With r²SCAN+rVV10, we obtain for monoclinic LaTh2PS4 (P21/c) a density ρ of 6.69 g/cm^3 and a cohesive energy (E_coh) of 6.34 eV per atom.

Calculations on KPdO2(NO3) (P3) with DFT (r2SCAN) yield a formation energy per atom of -0.80 eV per atom.

Calculations on NaPd2AlO6 (R3) with r²SCAN+rVV10 yield a magnetization M of 0.00 Bohr magnetons per atom.

With DFT (r2SCAN), we obtain for rhombohedral Mn3N2 (R-3c) a formation energy per atom of -0.47 eV per atom. Measurements on Mn3N2 (η, I4/mmm) find a formation enthalpy of -191.6 kJ/mol (298 K).

Calculations on orthorhombic RbTl4Br5 (Cmcm) with hybrid DFT (HSE06) yield a calculated band gap Eg of 3.01 eV.

Calculations on FeI2 (Pnnm) with r²SCAN+U yield a volume of 32.3 A^3/atom.

With DFT (r2SCAN), we obtain for Zr4Ni3Be5 (Pm) (no spin) a density ρ of 6.01 g/cm^3, a cohesive energy (E_coh) of 4.97 eV per atom and a total DOS at the Fermi energy of 0.55 per eV per atom.

With DFT (r2SCAN), we obtain for monoclinic MgBe2Nb2S6 (Pm) an energy above the lowest-energy combination of other phases of 26 meV per atom and a cohesive energy (E_coh) of 4.97 eV per atom.

With HSEsol, we obtain for monoclinic LiNbI2Br4 (C2) a calculated band gap Eg of 1.68 eV.

Calculations on TmIrPtSi2 (P4/nmm) with DFT-PBE (remark: 4f moments left out) yield a magnetization M of 0.00 Bohr magnetons per atom.

Calculations on orthorhombic RuN2 (Pnnm) with DFT-PBE yield a volume of 9.1 A^3/atom.

Calculations on hexagonal TaCrGe (P-62m) (no spin) with DFT (r2SCAN) yield a formation energy per atom of -0.18 eV per atom.

With DFT-PBE, we obtain for tetragonal Ti2Co2SnSb (I-42d) a formation energy per atom of -0.48 eV per atom.

Calculations on rhombohedral Sc3AlO6 (R3) with r²SCANh yield a formation energy per atom of -3.69 eV per atom.

With r²SCAN+rVV10, we obtain for trigonal KBaBiCl6 (P-31c) a calculated direct gap Eg^dir of 4.69 eV.

Calculations on orthorhombic CdFeF4 (Pmn21) with r²SCAN+U yield a formation energy per atom of -2.49 eV per atom.

Calculations on rhombohedral Ca2EuNbO6 (R3) with DFT (r2SCAN) yield a density ρ of 5.06 g/cm^3, an energy above the lowest-energy combination of other phases of 23 meV per atom and a cohesive energy (E_coh) of 6.18 eV per atom.

With HSE06+D3, we obtain for tetragonal SiS2 (I4122) a calculated band gap Eg of 2.76 eV.

Calculations on orthorhombic Co(OH)F with DFT (r2SCAN) yield a volume of 9.3 A^3/atom.

With DFT (r2SCAN), we obtain for rhombohedral Hg2SnF6 (R-3) an ion-clamped dielectric constant (r²SCAN) of 3.08.

With r²SCAN+rVV10, we obtain for tetragonal TiOTe (P4/nmm) a volume of 17.8 A^3/atom.

Calculations on chalcopyrite CdGeAs2 with r²SCAN+rVV10 yield a volume of 24.9 A^3/atom.

Calculations on Na2CrO4 (Fd-3m) with r²SCAN+U yield a density ρ of 3.13 g/cm^3 and an energy above the lowest-energy combination of other phases of 28 meV per atom. In the lab, Na2CrO4 (orthorhombic, Cmcm) shows a density of 2.72 g/cm³ (298 K).

Calculations on cubic Sr2MnGaO6 (Fm-3m) with DFT (r2SCAN) yield a volume of 11.4 A^3/atom.